When the reaction O-H* + MoOF4 → O-MoOF3* + HF at a full inhibitor layer of aniline (bound by aniline + OH* → C6H6N* + H2O; 4.5 per nm²) on amorphous Al2O3 with 7.2 OH/nm² (1.11 nm² cell, gas at 10 Pa) is calculated with transition-state theory on r2SCAN+rVV10 (remark: not checked against measurements; from a constrained structure, not a true saddle; one patch of a glass that a learned potential made; the slab has a lower form; the true top may be higher; with estimated vibrations), the log10 of the frequency factor for reaction of the adsorbed molecule in s⁻¹ at 400 °C is 11.1 and the log10(k/s⁻¹) from the adsorbed state at 400 °C is -1.0.